First-principles data

Compound  Space group  System  Functional  Result
C$_{2}$N$_{4}$NbTi$_{5}$  P3m1  neutral Ti vacancy defect (site 3 of 5), 48-atom cell  HSE  density of states N(E) averaged over approximately E$_{F}$ ± 0.4 eV 0.257 states/eV per atom
Ga$_{7}$Hf  Fm-3m  Pb substitutional on Ga (next to 12 Ga), 1 in 28  r²SCAN  density of states N(E) averaged over approximately E$_{F}$ ± 0.4 eV 0.445 states/eV per atom
Pd2Ni3GeSi3  Amm2  neutral Ni vacancy (site 2 of 2), 36-atom cell  GGA-PBEsol  density of states N(E) averaged over approximately E$_{F}$ ± 0.4 eV 0.368 states/eV per atom
AgW$_{3}$  Pm-3m  -  DFT-LDA  density of states N(E) averaged over approximately E$_{F}$ ± 0.4 eV 0.566 states/eV per atom
FeIr2  P21/m  neutral Fe vacancy, 24-atom cell  HSE  density of states N(E) averaged over approximately E$_{F}$ ± 0.4 eV 0.594 states/eV per atom; near-E$_{F}$ spin polarization -1.59 %; total spin magnetic moment of the cell 2.11 μB; maximum local spin moment 3.504 μB
GeS$_{3}$Sc$_{6}$Se$_{2}$  C2/m  Hf substitutional on Sc (site 2 of 2), 1 in 18  r2SCAN+rVV10  density of states N(E) averaged over approximately E$_{F}$ ± 0.4 eV 0.436 states/eV per atom
C$_{4}$PSi$_{27}$  P1  close pair  GFN1-xTB (tight binding)  density of states N(E) averaged over approximately E$_{F}$ ± 0.4 eV 0.237 states/eV per atom
HfTiO  P2/m  -  GGA-PBEsol  density of states N(E) averaged over approximately E$_{F}$ ± 0.4 eV 0.391 states/eV per atom